{"formula": "Si substituting for one Ti atom 0.4 Å below the Si/Ti-terminated TiSi(210) surface", "case": "cell axes ordered b < c < a", "xc": "rev-vdW-DF2", "z(Si) − z(top atoms of clean surface) [angstrom]": -0.58, "Si displacement from the ideal lattice site [angstrom]": 0.51, "distance from the Si atom to its nearest Si neighbor [angstrom]": 2.40, "shortest d(Si–Ti) [angstrom]": 2.75, "net charge on silicon (Bader partitioning) [e]": -0.21, "maximum atomic displacement d_max in the host [angstrom]": 0.23}